Computed values

Q: What does r2SCAN+rVV10 give for Sc<sub>2</sub>AsSe (space group P6<sub>3</sub>/mmc)?
A: The Wulff shape elongation is 1.2, the flatness of the equilibrium crystal shape is 1, the Wulff area fraction of the main facet family is 48 %, the area-averaged γ of the equilibrium crystal shape (ECS) is 1.20 J/m^2, the formation energy of a 5 nm nanoparticle is -1.597 eV per atom and the sphericity (Wulff construction) is 0.94.

Q: What does r2SCAN+rVV10 give for periclase (MgO)?
A: The formation energy from the elements is -3.05 eV per atom.
In experiments on it, the formation enthalpy is -601.6 kJ/mol (298 K, microcrystal).

Task: estimate the r2SCAN+rVV10 result for a (001)-oriented surface of Li<sub>4</sub>HfTe<sub>4</sub> (space group I-42m).
Answer: surface formation energy 0.23 J/m^2

Task: estimate the DFT-PBEsol result for TiSn<sub>2</sub>O<sub>4</sub> (space group P4<sub>2</sub>/mbc).
Answer: magnetic moment per atom 0.00 Bohr magnetons per atom

Q: What does DFT-r2SCAN give for LaTi2N2 (space group Immm)?
A: The bulk modulus B is 135 GPa.

Q: What does HSE06, as a correction to r2SCAN+rVV10 give for the (210) surface of zinc-blende GeSi (space group F-43m)?
A: The ionization energy (HSE06) is 4.83 eV and the depth of the HSE06 conduction band minimum below the vacuum level is 3.77 eV.

Q: What does r2SCAN+U (on a learned potential's structures, which DFT didn't relax again where its forces were small, with any size correction from that potential's own relaxations) give for Y<sub>2</sub>MoO<sub>5</sub> (space group Pnma)?
A: The E<sub>m</sub> (H_i, 3D) is 1.275 eV.

Q: What does DFT-r2SCAN give for Pt2GaSi2 (space group P63/mmc)?
A: The formation energy from the elements is -0.64 eV per atom.

Q: What does r2SCAN+rVV10 give for ordered Hg<sub>0.25</sub>Zn<sub>0.75</sub>S (space group Pmn2<sub>1</sub>)?
A: The volume per atom is 20.7 A^3/atom.

Q: What does HSE06 with spin-orbit coupling where it matters, at 300 K give for Ga3O3(PO4) (space group R3m) (carriers: holes)?
A: The density of states effective mass of holes calculated with the HSE06 hybrid functional is 8.03 m_e.

Q: What does r2SCAN+rVV10 give for As<sub>4</sub>Se<sub>4</sub> (space group P2<sub>1</sub>/c)?
A: The modulus of elasticity in shear is 8 GPa and the Young's modulus (Y) is 21 GPa.
When As4Se4 (amorphous) is measured, the Young's modulus is 12.96 GPa.

Q: What does r2SCAN+rVV10 give for ordered Ag<sub>2</sub>Te<sub>0.5</sub>Se<sub>2.5</sub> (space group P-1)?
A: The bulk modulus B is 33 GPa.

Q: What does DFT-r2SCAN give for L10 CoPt (space group P4/mmm)?
A: The density is 15.79 g cm⁻³, the decomposition energy (negative if stable) is 3 meV atom⁻¹, the crystal binding energy relative to isolated atoms is 5.34 eV per atom and the Fermi-level density of states is 0.70 per eV per atom.
In the lab, CoPt (phase not stated) shows a density of 15.74 g/cm³ (annealed, partially ordered).

Task: estimate the DFT-r2SCAN result for Mg<sub>2</sub>TiRh<sub>3</sub> (space group Cmmm).
Answer: bulk modulus B 152 GPa

Task: estimate the DFT-HSE06 result for MgAl<sub>2</sub>Te<sub>4</sub> (space group R-3m).
Answer: calculated lowest direct bandgap 1.39 eV and calculated band gap with SOC 1.11 eV

Q: What does an independent-particle absorption spectrum (r2SCAN, shifted to HSE06's gap) give for Hf<sub>2</sub>(CN<sub>2</sub>)N<sub>2</sub> (space group P-3m1) (gap: HSE06, wavelength: 589, thickness: 500)?
A: The calculated blueshift of the optical absorption onset from the electronic band gap is 0.68 eV, the RI at 589 nm is 2.47 and the refractive-index anisotropy at 589 nm is 0.386.